Sb substituted for one Si atom 2.7 Å below the Si-terminated hexagonal MoSi2(10-11) surface
functional: rev-vdW-DF2
h_Sb above the clean-surface top atomic plane: -2.61 angstrom
Sb displacement from the ideal lattice site: 0.12 angstrom
minimum Sb–Mo interatomic distance: 2.61 angstrom
minimum Sb–Si interatomic distance: 2.73 angstrom
AIM atomic charge q_Sb: -0.04 e
Δr_max (host atoms): 0.42 angstrom